First-principles data

Hf2NiC(001) surface [#63], 6.7 Å thin film by PBEsol => specific surface energy 2.7 J m-2
Au5Cu4Ge(101) surface [#123], 12.2 Å thin film by HSE06 (remark: doubtful: it includes the strain energy of another functional's geometry) => specific surface energy 1.0 J m-2
Pd2Bi(110) surface [#36], 10.1 Å thin film by PBEsol => specific surface energy 0.6 J m-2
wolframite-type GaNbO4(001) surface, 12.4 Å thin film by PBEsol => specific surface energy 1.3 J m-2
TaRh3 [P63/mmc], (0001) surface, 6.6 Å film by HSE06 (remark: doubtful: it includes the strain energy of another functional's geometry) => specific surface energy 2.6 J m-2
Ta2NbAsP2(010) surface [#38], 10.0 Å thin film by vdW-DF2 (remark: doubtful: it includes the strain energy of another functional's geometry) => specific surface energy 2.1 J m-2
inverse Heusler Fe2CoGe(110) surface, 6.0 Å thin film by r2SCAN+rVV10 => specific surface energy 2.2 J m-2
TbRh2Ge2(100) surface [#139], 6.1 Å thin film by MACE-MPA-0 (machine-learned potential) => specific surface energy 1.4 J m-2
Zn4S3Te [R3m], (11-20) surface, 9.8 Å film by r2SCAN => specific surface energy 0.3 J m-2
Ag3Zn4Al4(100) surface [#2], 14.1 Å thin film by HSEsol (remark: doubtful: it includes the strain energy of another functional's geometry) => specific surface energy 1.1 J m-2
TaNb2W2Mo(010) surface [#38], 6.8 Å thin film by SevenNet-0 (machine-learned potential) => specific surface energy 3.0 J m-2
Ir3RhAl4(100) surface [#139], 6.3 Å thin film by r2SCAN => specific surface energy 2.2 J m-2
MnPdTe4(010) surface [#12], 6.0 Å thin film by MACE-MPA-0 (machine-learned potential) => specific surface energy 0.5 J m-2
NaLi2Sb(110) surface [#225], 12.0 Å thin film by MS0 (remark: doubtful: it includes the strain energy of another functional's geometry) => specific surface energy 0.5 J m-2
RuNiCuAl2(100) surface [#107], 8.9 Å thin film by LDA (VWN) (remark: doubtful: it includes the strain energy of another functional's geometry) => specific surface energy 2.6 J m-2
MgZr2Ti [P4/mmm], (110) surface, 6.4 Å film by r2SCAN => specific surface energy 1.6 J m-2
Zn3SeTe2 [Cc], (010) surface, 6.3 Å film by LDA (remark: doubtful: it includes the strain energy of another functional's geometry) => specific surface energy 0.5 J m-2
Ga4AlN3P2 [C2], (100) surface, 7.7 Å film by HSE06 (remark: doubtful: it includes the strain energy of another functional's geometry) => specific surface energy 1.8 J m-2
V3C(100) surface [#59], 4.1 Å thin film by PBEsol => specific surface energy 2.7 J m-2
CaCoNiGe2(100) surface [#119], 4.0 Å thin film by optB88-vdW (remark: doubtful: it includes the strain energy of another functional's geometry) => specific surface energy 1.5 J m-2
Ti6In2N(10-10) surface [#164], 15.3 Å thin film by PET-OMat-S (machine-learned potential) => specific surface energy 1.5 J m-2
ordered Cd0.5Zn0.5S(100) surface [#115], 5.9 Å thin film by r2SCAN => specific surface energy 0.5 J m-2
RbK2OsO4(100) surface [#119], 6.3 Å thin film by WC (remark: doubtful: it includes the strain energy of another functional's geometry) => specific surface energy 0.4 J m-2
LaPtGa2Al(100) surface [#44], 12.8 Å thin film by PBEsol => specific surface energy 1.4 J m-2